| Compound | Space group | System | Theory | Remark | Result |
|---|---|---|---|---|---|
| protonolysis reaction SnClI<sub>3</sub>(g) + HI(g) → SnI<sub>4</sub>(g) + HCl(g) | - | - | CCSD(T)//ωB97X-D3(BJ) | - | enthalpy of reaction at 298 K -24.8 kJ mol⁻¹ |
| isolated Ru adatom on Ag(111) under 1.5% biaxial tensile strain | - | - | RPBE | the same calculation in r2SCAN+rVV10 missed its lab check on metal adatoms | energy change on adsorbing an isolated atom on the surface (negative if bound) -1.976 eV |
| N diffusion along the coincidence interface of Rh(111) with O-terminated α-quartz SiO<sub>2</sub>(0001) | - | matched at 13:4 surface cells, rotated by 13.9°, SiO2 strained by -1.5% and -1.5% | r²SCAN | this method missed its lab check; an idealized interface; some host atoms leave their sites in the lowest form | N_i migration barrier, [-101] direction 1.03 eV; N_i migration barrier, [1-21] direction 1.03 eV |
| clean Ge(100)-p(2×2) surface with asymmetric dimers | - | Mg atom (bonded to 7 C, and to Ge of the surface) of intact adsorbed MgCp2, coverage 0.78 per nm² | PBEsol ΔSCF on r2SCAN+rVV10 geometries | not checked against measurements; partly dissociated, with a bond stretched by over 18% | core-level shift ΔE<sub>B</sub> of Mg 2p3/2 referenced to Mg bonded to 10 C in isolated Cp2Mg molecules -1.46 eV |
| polar orthorhombic (Pca21) HfO2 with Sc on 12.5% of the cation sites and W on 6.25% of the cation sites | - | stress-free, one quasi-random Hf26Sc4W2O64 cell, uniform polarization reversal with the polar and spacer layers swapping roles | r2SCAN+rVV10 | not checked against measurements; another path to the same state is lower | switching barrier E<sub>b</sub> 57.5 meV per formula unit |
| zinc-blende InP | - | S–vacancy defect pair (S<sub>P</sub>–Va<sub>In</sub>), charge 0, spin 1, about Cs symmetry, nucleus: P with 3 In at 2.52 to 2.53 Å, 3.99 Å from the atom with the most spin | r2SCAN on HSE06 geometries | the ground state is unsure | Voronoi atomic spin population ρ 0.086 electrons |
| rutile SnO<sub>2</sub> | No. 136 | Cu atom occupying a Sn lattice site (Cu<sub>Sn</sub>), charge 0, spin 3/2, about C2v symmetry, nucleus: Sn with 6 O at 2.05 to 2.09 Å, 3.15 Å from the atom with the most spin, mean of 2 alike | PBEsol on HSE06 geometries | the ground state is unsure | Voronoi atomic spin population ρ 0.000 electrons |
| the aqueous cleavage of the Ge-Ge bond of Ge(GeH3)2(OH)-GeH3 (a cluster model of germanium) by NH2O⁻ | - | 3 further explicit waters, etchant at 1 mol/L, associative path | PBE0-D3(BJ)/SMD//B3LYP-D4 | this method missed its lab check | complexation free energy at 25 °C (reactant complex minus separated reactants) -1.2 kJ mol⁻¹; Gibbs energy of activation for TS1 measured from the separated reactants (Ge-O formation and H transfer, 25 °C) 26.0 kJ mol⁻¹; Gibbs free energy of the first intermediate (adduct) relative to the separated reactants at 25 °C 19.3 kJ mol⁻¹; Gibbs energy of the 2nd intermediate with respect to the infinitely separated reactants at 25 °C (bond ruptured, new group attached to the centre) 57.0 kJ mol⁻¹; Gibbs free energy change at 25 °C from the isolated reactants to the third transition state (transfer of hydrogen) 80.9 kJ mol⁻¹; Gibbs free energy change from the separated reactants to the product complex at 25 °C 22.5 kJ mol⁻¹ |
| fluorinated ZnO(10-10) surface of wurtzite, 11.9 F per nm² | - | surface Zn atom (bonded to O and 2 F, and to F of the adsorbate; 0.8 Å below the adsorbate-free surface's top heavy atom) beside reacted F2 (split into 2 × F (on Zn)), coverage 0.75 per nm² | r2SCAN ΔSCF on r2SCAN+rVV10 geometries | its lab check passed, but had no case like this; the surface is metastable, as it has a lower form; its calibration, in a metal, may not carry over; other products may be lower | binding energy E<sub>b</sub> of the zinc 2p3/2 level with respect to the vacuum level of the surface without adsorbates (calibrated to one measured line) 1028.34 eV |
| F at an interstitial site in amorphous Ga-Zn oxide (Ga:Zn = 2:1 at. ratio) | - | at a site where it rests at charge -1 as a fluoride ion, with F bonded to Ga at 1.84 Å, Fermi level at the conduction band minimum, against ½F2 | r²SCAN | a learned potential made the glass; not checked against measurements; one site in one model | defect formation energy E^f[X^q] for q = -1 -3.18 eV |
| single Co atom adsorbed on a pseudomorphic Mo bilayer on Ta(110) | - | - | transition-state theory on RPBE with r2SCAN+rVV10's prefactor | not checked against measurements; the added element's arrangement is assumed | adatom hop rate per path along the easy diffusion direction at 25 °C 210000 s⁻¹; adatom hop rate per path along the easy diffusion direction at 100 °C 5.4e+06 s⁻¹; adatom hop rate per path along the easy diffusion direction at 250 °C 2.2e+08 s⁻¹; adatom hop rate per path along the easy diffusion direction at 400 °C 1.7e+09 s⁻¹ |
| reaction Rh(MeCp)(chd)* → Rh(MeCp)* + chd* on Rh(211) precovered with 7.3 CO per nm² | - | 1.78 nm² cell, chd: 1,3-cyclohexadiene | RPBE//rev-vdW-DF2 | the saddle has no imaginary mode on a rigid slab; the layer rearranges into a higher form than its reference, and a lower one may exist; the saddle is mainly another motion than the bond's breaking; the clean surface's value is doubtful; it binds differently on the clean surface | transition-state destabilization relative to the clean surface, both energies referenced to the gas (positive = less stable) 3.73 eV |
| gaseous Ti(allyl)Cl3 | - | name: (allyl)trichlorotitanium | binary-encounter-Bethe (BEB) theory on G0W0 levels//ωB97X-D3(BJ) | not checked against measurements | total electron impact ionisation cross-section at 10 eV 0.0875 Å²; total electron impact ionisation cross-section at 12 eV 0.554 Å²; total electron impact ionisation cross-section at 15 eV 3.35 Å²; total electron impact ionisation cross-section at 20 eV 8.43 Å²; total electron impact ionisation cross-section at 30 eV 15.3 Å²; total electron impact ionisation cross-section at 50 eV 20.7 Å² |
| SiH<sub>4</sub>* → SiH<sub>3</sub>* + H* step on Si-terminated t-MoSi<sub>2</sub>(112) at a C<sub>6</sub>H<sub>6</sub> precoverage of 1.8 nm⁻² | - | 1.65 nm² cell | harmonic transition-state theory on optB88-vdW//rev-vdW-DF2 | the same calculation in rev-vdW-DF2 missed its lab check on clean surfaces' barriers | log10 of the rate constant of the forward reaction in s⁻¹ at 200 °C 6.3; log10 of the rate constant of the forward reaction in s⁻¹ at 300 °C 7.1; log10 of the rate constant of the forward reaction in s⁻¹ at 400 °C 7.7; log10(s<sub>r</sub>) at 300 °C, with s<sub>r</sub> the reactive sticking coefficient without blocking by the layer -3.5 |
| SiH2CH3 adsorbed on Co/Si-terminated CoSi(100) precovered with 6.8 CH3 per nm² | - | 1.17 nm² cell | rev-vdW-DF2 | the layer rearranges into a higher form than its reference, and a lower one may exist | net adsorbate charge (Bader partitioning of the electron density) 0.09 e; ΔWF on adsorption -0.02 eV; wavenumber of the stiffest harmonic adsorbate mode 3036 cm^-1 |
| amorphous indium-gallium oxide (1:2 In:Ga) | - | Ga atom (with a share of the trapped electrons; neighbours O at 1.91, 1.98, 2.08 and 2.10 Å; nearest metal In at 2.75 Å; 1.63 Å from the defect) at an O vacancy holding one H (charge -1; as H on metal; the missing O was bonded to 1 In and 2 Ga; nearest metals Ga at 1.6 Å, In at 1.7 Å, Ga at 2.1 Å, Ga at 3.2 Å and Ga at 3.8 Å) | HSE06 ΔSCF on r2SCAN geometries | not checked against measurements; a learned potential made the glass; metals trap two of the electrons, and in HSE06 such forms are almost never as stable as charge +1; without the cell's charged background, about 0.2 eV higher per unit of positive charge | Ga 2p binding energy relative to the average for gallium in the defect-free film -0.29 eV |
| amorphous indium-zinc oxide (1:5 In:Zn) | - | Zn atom (bonded to 4 O at 1.94 to 2.03 Å), defect-free, quenched sample 5 | r²SCAN | such values missed their lab check; a learned potential made the glass | ⁶⁷Zn NQCC (C_Q) 10.5 MHz; asymmetry parameter η of the electric field gradient tensor 0.37 |
| monoclinic ZrO<sub>2</sub> | - | C–Ti defect pair (C<sub>O</sub>–Ti<sub>Zr</sub>), charge +1, spin 1/2, on the O site with 3 Zr at a mean 2.09 Å, about C1 symmetry, nucleus: Ti with 1 C at 1.97 Å and 6 O at 1.98 to 2.28 Å, part of the defect, 1.97 Å from the atom with the most spin | PBEsol on HSE06 geometries | this charge is never the stable one | Voronoi atomic spin population ρ 0.138 electrons |
| amorphous multicomponent oxide with In, Ga and Zn cations in a mole ratio of 1:3:6 | - | Zn atom (with a share of the trapped electrons; neighbours O at 1.90, 1.99 and 2.07 Å; nearest metal Ga at 2.38 Å; 4.61 Å from the defect) at an O vacancy holding one H (charge -1; as H on metal; the missing O was bonded to 2 Ga and 1 Zn; nearest metals Ga at 1.7 Å, Zn at 1.9 Å, Ga at 2.5 Å, Zn at 3.2 Å and Ga at 3.3 Å) | HSE06 on r2SCAN geometries | such values missed their lab check; a learned potential made the glass; it may ionize in a larger cell; metals trap two of the electrons, and in HSE06 such forms are almost never as stable as charge +1 | ⁶⁷Zn NQCC (C_Q) -25.9 MHz; asymmetry parameter η of the electric field gradient tensor 0.38 |
| paratellurite (TeO<sub>2</sub>) | - | K in an interstitial position (K<sub>i</sub>) | DD-RSH-CAM | this charge state isn't settled | closest potassium–oxygen distance, charge state +1 2.37 Å; closest potassium–oxygen distance, charge state -1 2.48 Å |
| CoSi<sub>2</sub>(111) (bare, Si-Co-Si termination) | - | I atom (in I2Si; bonded to Si, and to Co of the surface) of reacted SiI4 (split into I2Si (on Co and Si) and 2 × I (on Co and Si)), coverage 0.91 per nm² | PBEsol ΔSCF on r2SCAN+rVV10 geometries | its lab check passed, but had no case like this; other products may be lower | I 3d5/2 binding energy (referenced to the Fermi level, calibrated to one measured line) 620.06 eV |
| amorphous gallium-zinc oxide (1:5 Ga:Zn) | - | O atom (neighbours Ga at 1.85 Å (which has 3 O), Zn at 2.00 Å (4 O), Zn at 2.02 Å (4 O), Zn at 2.30 Å (4 O); 2.56 Å from the defect) at an O vacancy holding one H (charge +1; as H on metal; the missing O was bonded to 1 Ga and 3 Zn; nearest metals Ga at 1.7 Å, Zn at 2.0 Å, Zn at 2.3 Å, Zn at 2.4 Å and Zn at 3.4 Å) | r2SCAN ΔSCF | not checked against measurements; a learned potential made the glass; without the cell's charged background, about 0.2 eV higher per unit of positive charge | O 1s binding energy relative to the average for oxygen in the defect-free film 0.53 eV |
| Ta-doped ZnO (P63mc, 6.25% of Zn sites substituted, 2.6×10²¹ cm⁻³) | - | periodic array of neutral dopants, at the undoped r2SCAN lattice, site symmetry 1, no spin-orbit coupling | LAK on r2SCAN geometries | not checked against measurements; the host is distorted throughout the cell; another form is close in energy, and other methods may prefer it; its carriers are neither clearly free nor bound | change in VBM energy due to doping, with the host atom cores as reference -0.047 eV; unfolded spectral weight of the valence band maximum 52 %; Ta contribution to the valence band maximum 0.1 % |
| amorphous indium-zinc oxide (1:3 In:Zn) | - | defect-free | r2SCAN ΔSCF | such values missed their lab check; a learned potential made the glass | ensemble-mean change over 7 quenched samples in the average O 1s minus In 3d binding-energy separation relative to crystalline In<sub>2</sub>O<sub>3</sub> 0.01 eV; change in the average core-level binding-energy difference O 1s minus In 3d from crystalline In<sub>2</sub>O<sub>3</sub>, minimum among 7 quenched samples -0.10 eV; shift of the mean BE(O 1s) − BE(In 3d) versus crystalline In<sub>2</sub>O<sub>3</sub>, maximum over 7 quenched samples 0.06 eV; 1σ dispersion over 7 quenched configurations of the change in the site-averaged BE difference, O 1s minus In 3d 0.05 eV; ensemble-mean change over 7 quenched samples in the average O 1s minus Zn 2p binding-energy separation relative to crystalline ZnO -0.48 eV; change in the average core-level binding-energy difference O 1s minus Zn 2p from crystalline ZnO, minimum among 7 quenched samples -0.57 eV |
| GaN (10-10) surface, otherwise clean | - | reaction C2H5* + H* → C2H6(g) (recombinative desorption) at two top atoms that face each other across a trough (Ga-C2H5 and N-H), 1.32 nm² cell | transition-state theory on rev-vdW-DF2//r2SCAN+rVV10 | r2SCAN+rVV10 missed its lab check on barriers | base-10 logarithm of the rate constant (s⁻¹) at 700 °C, with the start of the path as the reference state 6.2; base-10 logarithm of the rate constant (s⁻¹) at 900 °C, with the start of the path as the reference state 7.4; base-10 logarithm of the rate constant (s⁻¹) at 1100 °C, with the start of the path as the reference state 8.2 |
| amorphous In-Zn oxide (In:Zn = 1:2) | - | Zn atom (bonded to 4 O; 3.80 Å from the defect) (the higher in coupling of 2 such) at an O vacancy holding one H (charge +1; as H on metal; the missing O was bonded to 2 In and 2 Zn; nearest metals Zn at 1.9 Å, In at 2.0 Å, Zn at 2.3 Å, In at 2.4 Å and Zn at 3.3 Å) | LAK on r2SCAN geometries | such values missed their lab check; a learned potential made the glass | ⁶⁷Zn NQCC (C_Q) 30.2 MHz |
| gas-phase insertion reaction of GeH<sub>2</sub> with ScBr<sub>3</sub> giving Sc(GeH<sub>2</sub>Br)Br<sub>2</sub> | - | - | ωB97X-D3(BJ) | the bond is only partly broken in the product | Sc···Br distance for the cleaved bond in the product 2.57 Å; product Mayer bond order for the broken scandium–bromine bond 0.67; Sc–Ge internuclear separation for the product's new bond 2.65 Å; MBO of the newly formed Sc–Ge bond in the product 0.74; Ge–Br internuclear separation for the product's new bond 2.54 Å; MBO of the newly formed Ge–Br bond in the product 0.56 |
| HCl on Mo<sub>3</sub>Si(110) with Si termination and an O precoverage of 11.8 per nm² | - | 1.35 nm² cell | rev-vdW-DF2 | the surface itself rearranges; an adsorbed state may be short-lived; the layer has a lower arrangement that the search missed | net adsorbate charge (Bader partitioning of the electron density) 0.06 e; ΔWF on adsorption -0.05 eV; wavenumber of the stiffest harmonic adsorbate mode 2127 cm^-1 |
| interstitial B at the Σ3 (111)[1-10] symmetric tilt grain boundary in CsCl-type NiAl | - | one solute atom per 0.57 nm² | r²SCAN | not checked against measurements; the fracture surfaces are metastable | Rice-Wang change in work of separation per solute atom, solute left in its as-cleaved position (negative if embrittling) -1.09 eV; Δ(2γ_int), solute left at its as-cleaved site -0.31 J/m2; interstitial free-surface segregation energy relative to bulk NiAl, solute left where the cleavage places it (negative when bound) -2.60 eV |
| bare Si(111), with adatoms and rest atoms (2×2) | - | C atom (bonded to O and 2 C, and to Si of the surface) of intact adsorbed acetylacetone (enol), coverage 0.65 per nm² | HSE06 ΔSCF on r2SCAN+rVV10 geometries | the real surface's full reconstruction is left out; at best metastable, as a reacted form is lower | binding energy E<sub>b</sub> of the carbon 1s level with respect to the vacuum level of the surface without adsorbates (calibrated to one measured line) 290.64 eV |
| O vacancy plus H close to the interface between amorphous Al<sub>2</sub>O<sub>3</sub> and β-phase Ga<sub>2</sub>O<sub>3</sub>(-201) | - | 6.0 Å into the β-Ga2O3 from interface 1 | HSE | one site in one model; the passivant doesn't stay bonded at the defect; its depth differs with its charge; this method missed its lab check | (+3/+1) CTL referenced to the VBM of β-Ga<sub>2</sub>O<sub>3</sub> 2.51 eV |
| CHC(O)CCHO(a) → CC(O)CCHO(a) + H(a) on the Ir(100) facet | - | - | harmonic transition-state theory on r2SCAN+rVV10//rev-vdW-DF2 | the same calculation in rev-vdW-DF2 missed its lab check on barriers | log10 of the rate constant of the forward reaction in s⁻¹ at 200 °C 3.8; log10 of the rate constant of the forward reaction in s⁻¹ at 300 °C 5.5; log10 of the rate constant of the forward reaction in s⁻¹ at 400 °C 6.7; base-10 logarithm of the per-site reverse rate constant in s⁻¹ at 300 °C and unit coverages 6.1 |